DFT results

LDA gives a 2D sheet of SrPbPI (parallel-stacked bilayer, Pb on top of I) a binding energy per unit area between the two layers of 0.097 J/m^2.
LDA gives a sheet of SnZnSe2 (two layers, parallel, Se over Se) a binding energy per unit area between the two layers of 0.143 J/m^2.
LDA predicts that a 2D sheet of Sb2Se2Te (2L, θ = 180°, Se atop Se) has a binding energy per unit area between the two layers of 0.105 J/m^2.
PBE+D3(BJ) gives a 2D sheet of ZrSeTe (180°-twisted bilayer with Te in the hollow position) a binding energy per unit area between the two layers of 0.484 J/m^2.
PBE+D3(BJ) gives a 2D sheet of Sb2Te3 (antimony tritelluride) (bilayer, 180° twist, Te on top of Sb) a binding energy per unit area between the two layers of 0.436 J/m^2.
r²SCAN+D3(BJ) predicts that a 2D sheet of PbI2 (lead diiodide) (parallel-stacked bilayer, I on top of Pb) has a binding energy per unit area between the two layers of 0.158 J/m^2.
r²SCAN+D3(BJ) predicts that a 2D sheet of InGaSeTe (180°-twisted bilayer with Te in the hollow position) has a binding energy per unit area between the two layers of 0.243 J/m^2.
PET-OMat-S+D3(BJ) (machine-learned potential) gives a sheet of InAlO3 (two layers, turned 180°, O over O) a binding energy per unit area between the two layers of 0.216 J/m^2.
r²SCAN+D3(BJ) predicts that a 2D sheet of PbHgTe2 (parallel bilayer, Te-on-Te stacking) has a binding energy per unit area between the two layers of 0.149 J/m^2.
PBE+D3(BJ) predicts that a 2D sheet of InTe (indium(II) telluride) (bilayer, 0° twist, Te at the hollow site) has a binding energy per unit area between the two layers of 0.303 J/m^2.
PET-OMat-S+D3(BJ) (machine-learned potential) gives a 2D sheet of Bi2SSe2 (parallel-stacked bilayer, Se on top of S) a binding energy per unit area between the two layers of 0.330 J/m^2.
PBE+D3(BJ) predicts that a sheet of GaTe (two layers, parallel, Te over Te) has a binding energy per unit area between the two layers of 0.188 J/m^2.